DFT results

DFT (r2SCAN) gives N on Si's site with added H near the interface of nitrided SiO2 on Si(001) (7.6 Å into the Si from interface 1) (remark: one site in one model; the passivant doesn't stay bonded at the defect; not checked against measurements) a binding energy (positive if bound) relative to interstitial H 8.6 Å into the Si (Fermi level at the VBM of Si) of 1.59 eV, a binding energy (positive if bound) relative to interstitial H 8.6 Å into the Si (Fermi level at mid-gap of Si) of 2.06 eV and a binding energy (positive if bound) relative to interstitial H 8.6 Å into the Si (Fermi level at the CBM of Si) of 1.98 eV.